Simulation summary

hexagonal GaN [P6₃mc, #186], temperature: 300, grain: 20; Boltzmann equation in PET-MAD, on a structure that the potential relaxed and DFT didn't; MLIP-BTE ⟨κ_lat⟩ at 300 K 213.15 W m⁻¹ K⁻¹; largest principal value of the lattice thermal conductivity tensor at 300 K (machine learning interatomic potential, phonon BTE) 213.18 W m⁻¹ K⁻¹; Boltzmann-transport lattice thermal conductivity κl along the poorest-conducting direction at 300 K from a machine-learned force field 213.10 W m⁻¹ K⁻¹; ratio of maximum to minimum directional lattice thermal conductivity at 300 K from the Boltzmann transport equation with a machine learning interatomic potential 1.00; mean phonon thermal conductivity κph at 300 K for isotopically pure material (Boltzmann transport, machine-learned force field) 288.88 W m⁻¹ K⁻¹; average phonon broadening relative to mode frequency at 300 K from the BTE with a machine-learning force field 0.17 % [experiment: GaN (wurtzite, P63mc): thermal conductivity = 2 W/(cm K)]
orthorhombic K₂Cd₃Te₄ [Pnma, #62]; HSE06; calculated smallest valence-to-conduction band separation at the same k-point 2.36 eV
monoclinic LaTa₂O₆ [C2/m, #12]; r2SCAN; mass density 7.74 g/cm3; decomposition energy (negative if stable) 87 meV atom⁻¹; cohesion energy 7.34 eV atom⁻¹; N(EF) 0.06 per eV per atom
NdIr3B2 [P6/mmm]; time-dependent r2SCAN; energy of the dominant peak in the electron energy-loss spectrum from time-dependent DFT 31.5 eV
hexagonal Sc₃Al [P6₃/mmc, #194]; r2SCAN; hyperbolic window width ΔE 0.00 eV; C* 8; CIE L* 77; redness (a*) 3; CIELAB b* 7; minimum principal-axis plasma energy ħω_p,min 2.71 eV
antiperovskite Ca₃SbN; HSE06; calculated smallest valence-to-conduction band separation at the same k-point 1.10 eV; mass density 3.73 g/cm3; decomposition energy (negative if stable) -144 meV atom⁻¹
Ti₂AlC MAX phase [P6₃/mmc, #194]; anisotropic Eliashberg theory in r2SCAN; anisotropic Eliashberg Tc (r2SCAN, with any spin-orbit correction) 0.0 K
rhombohedral CaHgO₂ [R3̄m, #166]; r2SCAN0; total magnetic moment per atom 0.00 μB/atom
La2ZnO4 [Pnma]; r2SCAN; κL along the highest-κ direction at 300 K (r2SCAN, BTE) 4.52 W m⁻¹ K⁻¹
tetragonal TiVN [P4/nmm, #129]; r2SCAN; enthalpy of formation -1.35 eV atom⁻¹
CuAl2-type FeSn₂, (112) slab; r2SCAN; E_vac − EF 4.22 eV
trigonal ordered MoTe₀.₅Se₁.₅ [P3m1, #156]; r2SCAN with independent particles and HSE06's gap; spread in the absorption edge across light polarizations 0.19 eV; high-frequency dielectric constant ε∞ in the independent-particle approximation 14.11; maximum theoretical power conversion efficiency (PCE) of a solar absorber layer 500 nm thick 19.5 %; optical absorption coefficient α at 589 nm 22.79 per μm